crystal  space group  method  remark  ΔE_mix vs. C2/m Mg2VO4 and C2/m Cd2VO4 [meV per atom]
monoclinic MgCdVO4  Cm  DFT-PBEsol  doubtful: the cell and its end members may not have kept one structure  7.774